Computed values

According to DFT-PBEsol, KRbAsOF5 (space group Imm2) has a transverse speed of sound in a polycrystal of 1.552 km/s and an elastic Debye temperature of 202.7 K.